{"formula": "In(SeO3)(OH)", "sg": "P-1", "xc": "DFT (r2SCAN)", "bulk over shear modulus": 1.88, "longitudinal sound speed [km/s]": 3.90, "transverse sound speed [km/s]": 2.18, "mean sound speed [km/s]": 2.42, "Debye temperature [K]": 306, "minimum lattice thermal conductivity [W/(m K)]": 0.83}
{"formula": "FeUSe3", "sg": "#63", "xc": "DFT (r2SCAN)", "bulk over shear modulus": 2.01, "longitudinal sound speed [km/s]": 3.97, "transverse sound speed [km/s]": 2.17, "mean sound speed [km/s]": 2.42, "Debye temperature [K]": 257, "minimum lattice thermal conductivity [W/(m K)]": 0.59}